DFT results

## hydroxylated monoclinic HfO2(-111), with 2.3 terminal OH and 2.3 bridging OH per nm², O atom (in C2CoNO3; bonded to N) of the adsorbed product of the step Co(CO)3(NO) → Co(CO)2(NO)* + CO, coverage 0.76 per nm²
PBEsol ΔSCF on r2SCAN+rVV10 geometries results
remark: not checked against measurements; the product may have lower forms; less sure, as electrons probably drifted into a level that the hole pulls down
O 1s XPS chemical shift referenced to the O atom bonded to N in the free Co(CO)3(NO) molecule: -1.92 eV

## GeO2 on Ge(001) (model 2), O atom (bonded to 2 Ge at 1.72 to 1.81 Å with an angle of 117°; 2.5 Å from the defect's centre; 3.2 Å into the amorphous GeO2 from the interface) at an O dangling bond (backed by one Ge) (charge -1; 4.4 Å into the amorphous GeO2 from the interface) in a stack
r2SCAN ΔSCF on HSE06 geometries results
remark: atoms' shifts narrowly missed their lab check; one small model of the interface
O 1s core-electron binding energy shift (ΔCEBE), zeroed at the interior average of the amorphous GeO2 film without the defect: -1.60 eV

## SiO2(101) (α-cristobalite, 4.9 NH2 nm⁻²), O atom (bonded to N and Si of the surface) of reacted atomic O (turned into H2NO (with NH2 from the slab, on Si)), adsorbate coverage of 0.61 per nm²
HSE06 ΔSCF on r2SCAN+rVV10 geometries results
remark: not checked against measurements; one of several forms of this termination; the surface is metastable, as it has a lower form; other products may be lower
O 1s binding energy shift relative to O bonded to 2 H in gas-phase H2O: -2.76 eV

## monoclinic Ga2O3, beryllium-silicon pair (BeGa–SiGa), charge 0, on the Ga site with 4 O at 1.84 to 1.87 Å, atom: O with 1 Si at 1.64 Å, 1 Be at 1.78 Å and 1 Ga at 2.02 Å, 1.6 Å from the defect
r2SCAN ΔSCF results
remark: such values missed their lab check
O 1s binding energy shift with respect to the corresponding site in the pristine bulk: 0.31 eV
ΔEB(O 1s) relative to the perfect-crystal O site average: 0.43 eV
O 1s initial-state CLS vs. the equivalent site in defect-free bulk: -0.09 eV
core-hole screening component of the oxygen 1s XPS chemical shift vs. the same crystallographic site in the defect-free crystal: 0.40 eV

## a-InZnO (In:Zn = 1:1), O atom (of those within 4 Å) whose 1s level changes most at interstitial H (charge -1)
HSE06 ΔSCF on r2SCAN geometries results
remark: not checked against measurements; a learned potential made the glass; without the cell's charged background, about 0.2 eV higher per unit of positive charge; some sites may ionize in a larger cell; some sites aren't minima in HSE06; some sites include a lasting rearrangement of the glass; most sites probably have a lower form
mean shift in O 1s core-electron binding energy (ΔCEBE) across 29 sites, measured from the oxygen average in the defect-free film: -0.37 eV
O 1s BE shift vs. the defect-free film's O mean (lowest of 29 sites): -1.12 eV
highest of 29 site-resolved oxygen 1s binding-energy shifts, with the oxygen mean in the defect-free film taken as zero: 0.35 eV
ΔBE(O 1s) vs. the defect-free film's O mean, avg. of the 4 sites bonded to 2 In + 1 Zn: -0.55 eV
ΔBE(O 1s) vs. the defect-free film's O mean, avg. of the 5 sites bonded to 2 In + 2 Zn: -0.32 eV
mean O 1s binding energy of the 6 sites bound to 3 In minus that of all O atoms in the defect-free film: -0.57 eV

## amorphous HfO2 layer between (001)-oriented Ti3AlC electrodes, O atom (bonded to 1 Ti at 2.04 Å, 2 Hf at 2.12 to 2.20 Å and 1 La at 2.51 Å; bonded to the added La; 2.1 Å into the amorphous HfO2 from the electrode's outer plane) at La on Hf's site (2.7 Å into the amorphous HfO2 from the electrode's outer plane) in a stack
PBEsol ΔSCF on r2SCAN geometries results
remark: atoms' shifts narrowly missed their lab check; one small model of the interface; the stack's own moments are left out; the shift's zero is unsure by a few tenths of an eV
shift in the oxygen 1s core-electron binding energy from its mean between 3 and 5.5 Å from the metal in defect-free amorphous HfO2: -0.08 eV
initial-state part of the O 1s XPS chemical shift, measured from the mean line position 3–5.5 Å away from the metal in amorphous HfO2 with the defect absent: 0.29 eV
final-state (screening) contribution to the O 1s binding-energy shift with respect to the mean peak position 3–5.5 Å from the metal in amorphous HfO2 without the defect: -0.37 eV

## am-Al2O3 with a surface OH concentration of 7.2 per nm², O atom (bonded to C and Si; one of 3 alike) of intact adsorbed Si(OEt)4, adsorbate coverage of 0.45 per nm²
HSE06 ΔSCF on r2SCAN+rVV10 geometries results
remark: not checked against measurements; one small patch, and a learned potential made the glass; the surface is metastable, as it has a lower form
O 1s core-level shift relative to O bonded to C and Si in gas-phase TEOS: 0.45 eV

## atomistic model 2 of SiO2 on the (001) surface of silicon, O atom (bonded to 2 Si at 1.62 to 1.64 Å with an angle of 133°; 2.6 Å from the defect's centre; 1.5 Å into the amorphous SiO2 from the interface) at interstitial H (charge 0; spin moment 1 μB; 0.1 Å into the Si from the interface) in a stack
r2SCAN ΔSCF on HSE06 geometries results
remark: atoms' shifts narrowly missed their lab check; one small model of the interface; the mean of any spin-split line
ΔEB(O 1s) relative to the same atom in the defect-free system: 0.16 eV

## a-GaZnO (Ga:Zn = 1:5), O atom (neighbours Zn at 1.98 Å (which has 4 O), Zn at 2.02 Å (4 O), Zn at 2.10 Å (3 O), Zn at 2.16 Å (4 O), Zn at 2.30 Å (4 O); 2.86 Å from the defect) at an O vacancy (charge 0; the missing O was bonded to 4 Zn; nearest metals Zn at 1.5 Å, Zn at 1.5 Å, Zn at 1.9 Å, Zn at 2.4 Å and Zn at 3.4 Å)
HSE06 ΔSCF on r2SCAN geometries results
remark: not checked against measurements; a learned potential made the glass
ΔBE(O 1s) relative to the O mean in the defect-free film: -0.24 eV

## bare Rh(111), O atom (in C5H7CuO2; bonded to C and Cu; one of 2 alike) of the adsorbed product of the step Cu(acac)2 → Cu(acac)* + acac*, coverage 1.01 per nm²
PBEsol ΔSCF on r2SCAN+rVV10 geometries results
remark: not checked against measurements; the product may have lower forms
O 1s BE shift from O with 2 bonded H neighbors in H2O vapor (WF of the adsorbate-free surface added): -3.66 eV

## SiO2 on the polar faces of 4H-SiC, O atom (bonded to 2 Si at 1.61 to 1.75 Å with an angle of 127°; 2.6 Å from the defect's centre; 0.8 Å into the amorphous SiO2 from the interface at the Si face (0001) of 4H-SiC) at a C vacancy (charge -2; 1.3 Å into the 4H-SiC from the interface at the Si face (0001) of 4H-SiC) in a stack
PBEsol ΔSCF on HSE06 geometries results
remark: atoms' shifts narrowly missed their lab check; one small model of the interface
O 1s core-electron binding energy shift (ΔCEBE), zeroed at the interior average of the amorphous SiO2 film without the defect: -2.71 eV
initial-state part of ΔEB(O 1s) w.r.t. the mean EB of interior sites in amorphous SiO2 with the defect absent: -1.69 eV
final-state term in ΔEB(O 1s), taking the interior mean of the defect-free amorphous SiO2 as zero: -1.02 eV

## In2O3 with an amorphous structure, O atom (of a hydroxyl; neighbours In at 2.23 Å (which has 7 O), In at 2.24 Å (6 O), In at 2.52 Å (5 O); H at 0.967 Å; 0.97 Å from the defect) at interstitial H (charge -1; as a hydroxyl; nearest metals In at 2.5 Å, In at 2.7 Å, In at 2.9 Å, In at 2.9 Å and In at 3.1 Å)
r2SCAN ΔSCF results
remark: a learned potential made the glass; the structure isn't a minimum in HSE06; it may ionize in a larger cell; metals trap two of the electrons, and in HSE06 such forms are almost never as stable as charge +1; without the cell's charged background, about 0.2 eV higher per unit of positive charge
ΔBE(O 1s) relative to the O mean in the defect-free film: 1.08 eV

## amorphous In-Ga-Zn oxide (In:Ga:Zn = 2:3:1), O atom (neighbours Zn at 1.92 Å (which has 4 O), Ga at 1.95 Å (4 O), In at 2.19 Å (5 O), In at 2.46 Å (6 O); 2.85 Å from the defect) at an O vacancy (charge 0; the missing O was bonded to 1 In and 2 Ga; nearest metals Ga at 1.6 Å, In at 1.7 Å, Ga at 2.2 Å, Zn at 2.9 Å and In at 3.1 Å)
LAK ΔSCF on r2SCAN geometries results
remark: not checked against measurements; a learned potential made the glass
ΔBE(O 1s) relative to the O mean in the defect-free film: 0.48 eV

## amorphous In-Ga-Zn oxide (In:Ga:Zn = 3:2:1), O atom (neighbours Ga at 1.84 Å (which has 4 O), Ga at 1.86 Å (4 O), Zn at 2.13 Å (4 O), In at 2.62 Å (6 O)), defect-free, quenched sample 3
r2SCAN ΔSCF results
remark: not checked against measurements; a learned potential made the glass
ΔBE(O 1s) relative to the O mean in the defect-free film: 0.53 eV

## interface model of orthorhombic Hf0.5Zr0.5O2(100) on a-SiO2, O atom (bonded to 2 Hf at 2.07 to 2.39 Å and 2 Zr at 2.21 to 2.26 Å; 2.3 Å from the defect's centre; 5.4 Å into the orthorhombic Hf0.5Zr0.5O2 from the interface) at an O vacancy (charge +2; 4.5 Å into the orthorhombic Hf0.5Zr0.5O2 from the interface) in a stack
r2SCAN ΔSCF on HSE06 geometries results
remark: atoms' shifts narrowly missed their lab check; one small model of the interface; the alloy is an ordered stand-in
O 1s core-level shift from the average line within undefected orthorhombic-phase Hf0.5Zr0.5O2: 0.62 eV

## Si(111)–CH3 (one Si–CH3 bond on each surface Si), O atom (in HO2Ru; bonded to Ru, and to 2 Si of the surface) of reacted RuO4 (split into HORu (with H from the slab, on C) and 3 × O (on Si)), adsorbate coverage of 0.87 per nm²
r2SCAN ΔSCF on r2SCAN+rVV10 geometries results
remark: not checked against measurements; other products may be lower
O 1s XPS chemical shift referenced to the O atom bonded to Ru in the free RuO4 molecule: -3.48 eV
ΔBE_initial(O 1s) vs. O bonded to Ru in RuO4(g): -2.24 eV
final-state contribution to the O 1s core-level shift relative to O bonded to Ru in gas-phase RuO4: -1.24 eV